According to r²SCAN+rVV10, chalcopyrite magnesium silicon arsenide has an E_f of -0.41 eV atom⁻¹.

According to r²SCAN+rVV10, Zr8O8TeSe3S4 in P4mm, tetragonal has an E_f of -2.72 eV atom⁻¹.

At the r2SCAN level, Fe3Sb in P63/mmc shows a magnetization M of 2.03 μB per atom.

According to r²SCAN+U, Zn3Mn2Ta6O20 in P1, triclinic has a modulus of rigidity of 60 GPa and a Young's modulus of 159 GPa.

According to r2SCAN, TiCoRu2Al2 in P-3m1, trigonal has a transport spin polarization (negative if minority spins dominate) of 0.00 %, a lowest intraband plasma frequency over all polarization directions of 3.32 eV, a largest plasma energy ħω_p along any direction of 4.07 eV, a resistivity–mean free path product of 15.8 10⁻¹⁶ Ω m², a minimum ρλ over the transport axes of 13.9 10⁻¹⁶ Ω m² and a resistivity–mean free path product along the least favorable axis of 22.1 10⁻¹⁶ Ω m².

At the r2SCAN level, Ti4Nb3Pt5B15 in P3m1, trigonal shows a density of 9.65 g cm⁻³, an energy relative to competing phases of 64 meV atom⁻¹, a crystal binding energy relative to isolated atoms of 6.66 eV atom⁻¹ and a density of states at the Fermi level of 0.22 per eV per atom.

At the r²SCAN+rVV10 level, Na3Ba2AgTe4 in P-3m1, trigonal shows a modulus of rigidity of 14 GPa and a Young's modulus of 37 GPa.

According to r2SCAN, CoRh2Zn in P4/mmm, tetragonal has a volume of 13.2 Å³ per atom.

At the r²SCAN+rVV10 level, CrSCl in Pmmn (remark: the magnetic order is undecided) shows a magnetization M of 1.00 μB per atom.

According to G0W0 with spin-orbit coupling, ordered AlSb0.5As0.5 in R3m, rhombohedral has a calculated electronic band gap of 1.29 eV.

At the r2SCAN level, Cu4NiAl3S8 in P-4, tetragonal shows a bulk modulus B0 of 88 GPa.

According to HSE06, Ag2BiIF4 in Pnma, orthorhombic has a magnetization M of 0.00 μB per atom.

At the LDA level, Ni8P(151) in Cmmm, orthorhombic shows a surface energy σ of 2.25 J/m^2.

At the r2SCAN level, Ti2TaAu2C2 in R-3m, rhombohedral shows a density of 12.00 g cm⁻³, an energy relative to competing phases of -2 meV atom⁻¹, a crystal binding energy relative to isolated atoms of 6.36 eV atom⁻¹ and a density of states at the Fermi level of 0.55 per eV per atom.

At the r2SCAN level, Sc4Zr3MoN8 in R-3m shows a magnetization M of 0.07 μB per atom.

At the r2SCAN level, Hf3O3N2 in Cmc21 shows a magnetization M of 0.00 μB per atom.

At the r²SCANh level, Ca7PtGa16Se16S16 in P2 shows an E_f of -1.17 eV atom⁻¹.

According to r2SCAN, Ba3Y2Ag2O5Te2 in Cmc21, orthorhombic has a high-frequency dielectric constant of 5.56, a lowest Γ-point optical vibrational wavenumber of 30 1/cm and a maximum zone-center phonon frequency with LO-TO splitting of 698 1/cm.

At the r2SCAN level, CsSc4As2Te3 in P-6m2, hexagonal shows a bulk modulus B0 of 55 GPa.

At the r²SCAN+rVV10 level, Hg10TcSiSe4S8(010) in P1, triclinic (remark: perhaps lowered by a distortion) shows a surface energy σ of 0.38 J/m^2.

According to r²SCAN+rVV10, RbBa2AgHg2Se2S2F2 in Cm, monoclinic has a calculated minimum direct band gap of 1.29 eV.

At the r2SCAN level, Ca3GeO(001) in Pnma, orthorhombic shows a surface energy σ of 0.83 J/m^2.

At the r2SCAN level, Nd4SmTbTa2N8 in C2/m shows an E_f of -1.55 eV atom⁻¹.

At the HSE06 level, Ba2In2Si3O10S in Pca21, orthorhombic shows a calculated electronic band gap of 4.45 eV. Experimentally, Ba2In2Si3O10S (orthorhombic) has a band gap of 4.64 eV.

According to r2SCAN, Zr3Ge2C2 in P-3m1 has a magnetization M of 0.00 μB per atom.

At the r²SCAN+rVV10 level, Cs2PtTe2(110) in C2/m, monoclinic shows a surface energy σ of 0.29 J/m^2.

According to r2SCAN, TaCoSi(012) in Pnma, orthorhombic (spin-paired calculation) has a work function of 4.38 eV.

According to r2SCAN, Na2ZnSiSe4 in I-42m, tetragonal has an E_f of -0.94 eV atom⁻¹.

At the r2SCAN level, Cs12Ag6Bi5ICl36(20-1) in C2/m, monoclinic (remark: may be polar) shows a surface energy σ of 0.18 J/m^2.

According to r²SCAN+rVV10, CdTe in Pbca has a modulus of rigidity of 11 GPa and a Young's modulus of 25 GPa. When CdTe (F-43m) is measured, the shear modulus is 14.2 GPa and the Young's modulus is 38.4 GPa.

At the r²SCAN+DMFT at 600 K level, Ca2Re2O7 in Cmc21, orthorhombic (double counting: following, kelvin: 600) shows a spectral weight on magnetic ions normalised to the total at the poorer edge of the DMFT energy gap, assigned 0 if there is no gap or a broad band sets it of 0.00 %.

At the r²SCAN+rVV10 level, YAlGeTe in P-3m1, trigonal shows a bulk modulus B0 of 38 GPa.